DFT results

| Crystal | System | Functional | Remark | Net s spin on the atom (in its PAW sphere) [electrons] |
|---|---|---|---|---|
| InGaZnO₄ (amorphous, low density, 5.53 g/cm³) | H atom (neighbours Zn at 1.73 Å (which has 4 O), Zn at 1.76 Å (3 O); nearest O at 2.38 and 2.59 Å) at interstitial H (charge 0; as H on metal; nearest metals Zn at 1.7 Å, Zn at 1.8 Å, Ga at 2.6 Å, Ga at 3.3 Å and Zn at 3.3 Å) | HSE06 on r2SCAN geometries | a learned potential made the glass; this form is never the stable one in HSE06 | 0.173 |